Simulation summary

Compound & Symmetry & Theory & Atomic volume [Å^3/atom] \\
\hline
Ta2NbN3 & P-62m & PBEsol & 11.2 \\